| Formula | Symmetry | Case | Theory | Remark | Result |
|---|---|---|---|---|---|
| Sc4RhCo2Ag | R-3m | - | PBEsol | - | atomic volume 16.2 A^3/atom |
| Ag2AuPt | R-3m | +2.4% [0001] uniaxial strain | PET-MAD-S 1.6 (machine-learned potential) | - | atomic volume 17.0 A^3/atom |
| Nb2Mg4O9 | P321 | P321 chemical order, 50% hetero-pairs | r2SCAN | - | theoretical smallest direct gap 0.369 eV |
| Al3Ru2 | I4/mmm | +0.75% [100] uniaxial strain | PBEsol | doubtful: the average over energy may be far from the value at the Fermi level itself, and can even change the other way | DOS near E_F (about ±0.2 eV) 0.263 states/eV per atom |
| Sb2CuTe4 | P3m1 | - | OFR2 | doubtful: it includes the strain energy of another functional's geometry | formation energy per atom 0.05 eV per atom |
| Mn4Co3Ni | P4/mmm | - | PBEsol | - | B_0 205 GPa |
| PdTa2O6 | Cmmm | - | vdW-DF3-opt1 | - | atomic volume 11.9 A^3/atom |
| Cd6S2Se3Te | Cm | (001) in-plane biaxial strain of +0.8% | r2SCAN | - | atomic volume 28.8 A^3/atom |